monoclinic AcHO2(100) (space group P2_1/m, #11), 17.3-Å-thick slab
functional: r2SCAN+D3(BJ)-ATM
IP: 4.62 eV

HgBiAs, (11-20)-oriented film, approx. thickness 8 Å, Zn instead of the outermost Hg
functional: DFT-PBEsol
IP: 4.17 eV

rhombohedral CoRhF6(11-20) (space group R-3, #148), 5.0-Å-thick slab
functional: DFT-r2SCAN
IP: 7.84 eV

β-bismuth fluoride(100), 6.5-Å-thick slab
functional: r2SCAN+D4
IP: 7.97 eV

orthorhombic CoPSe (cobalt phosphoselenide) (space group Pbca, #61), (001) surface, 16.6-Å-thick slab
functional: HSE12
IP: 5.52 eV

cubic calcium zirconium hexafluoride(001), 8.5-Å-thick slab
functional: DFT-PBEsol
IP: 9.73 eV

monoclinic Co2V2O7 (cobalt(II) pyrovanadate) (space group C2/m, #12), (010) surface, 8.5-Å-thick slab
functional: r2SCAN+rVV10
IP: 5.86 eV

trigonal HgZn3STe3(11-20) (space group P3m1, #156), 10.6-Å-thick slab
functional: DFT-HSE06
IP: 5.52 eV

trigonal NaIrS2(11-20) (space group P-3m1, #164), 7.3-Å-thick slab
functional: HISS
IP: 5.38 eV

tetragonal CaMoO4 (calcium molybdenum oxide) (space group I4_1/amd, #141), (110) surface, 5.2-Å-thick slab
functional: r2SCAN+rVV10
IP: 7.93 eV

Ga2TeS (space group P-3m1), sheet, 1 layer
functional: HSE06+D3
remark: doubtful
IP: 5.25 eV

FeF2 (ferrous fluoride), (001)-oriented film, approx. thickness 10 Å, Cl instead of the outermost F
functional: DFT-r2SCAN
remark: doubtful: the result may owe much to the strain of another method's geometry
IP: 5.74 eV

cubic KVCl6(110) (space group F-43m, #216), 10.2-Å-thick slab
functional: HISS
IP: 8.70 eV

orthorhombic WSSe (space group Pnma, #62), ultrathin sheet, layer count 2
functional: rMS-RPBEl
IP: 5.04 eV

cubic SnTe2 (tin ditelluride) (space group Pa-3, #205), (110) surface, 7.9-Å-thick slab
functional: DFT-PBEsol
remark: doubtful: the cells may differ in a second way, such as a distortion that only some of them made, so their differences needn't come from the stated change
IP: 4.40 eV

Rb2HgO2 (space group I4/mmm), (110) surface, 8.7 Å film
functional: HSE12s+SOC
IP: 4.88 eV

orthorhombic Mg2SiO4 (dimagnesium silicate) (space group Fddd, #70), (001) surface, 13.5-Å-thick slab
functional: DFT-HSE06
IP: 7.94 eV

orthorhombic Ga2BN2P(100) (space group Imm2, #44), 9.6-Å-thick slab
functional: r2SCAN+rVV10
IP: 5.55 eV

monoclinic WMoS3Se (space group Pm, #6), ultrathin sheet, layer count 2
functional: DFT (LDA)
remark: doubtful
IP: 5.85 eV

tetragonal ordered GaP0.75Sb0.25(100) (space group I-42m, #121), 14.0-Å-thick slab
functional: DFT-HSE06
IP: 4.77 eV

monoclinic SnTeS4 (space group P2/m, #10), ultrathin sheet, layer count 4
functional: rVV10
IP: 6.22 eV

InP (indium(III) phosphide), (110)-oriented film, thickness: approx. 10 Å
functional: rMS-RPBEl
IP: 5.14 eV

AlCl3, sheet
functional: mBEEF
IP: 8.60 eV

tetragonal In2GaP2As(100) (space group I-4m2, #119), 8.2-Å-thick slab
functional: TPSS
IP: 5.00 eV

Pb3CdTe4 (space group R-3m), (11-20) surface, 9.0 Å film
functional: DFT-PBEsol
IP: 4.81 eV

monoclinic In2ZrSe3 (space group P2_1/m, #11), ultrathin sheet, layer count 2
functional: DFT-HSE06
IP: 4.17 eV

monoclinic Sc2Te3 (scandium sesquitelluride) (space group C2/c, #15), (010) surface, 18.3-Å-thick slab
functional: N12
IP: 4.54 eV

ScIn4N5 (space group Cm), (010) surface, 3.5 Å film
functional: DFT-PBEsol
IP: 4.77 eV

tetragonal K2CuO2(100) (space group I4/mmm, #139), 7.7-Å-thick slab
functional: DFT-HSE06
IP: 3.11 eV

Bi2S2Se, ultrathin sheet
functional: PBEsol+D3(BJ)
IP: 6.40 eV

monoclinic KHgSe(001) (space group C2/m, #12), 7.2-Å-thick slab
functional: WC
IP: 3.37 eV

half-Heusler VRuSb(110), 12.7-Å-thick slab
functional: r2SCAN+rVV10
IP: 4.47 eV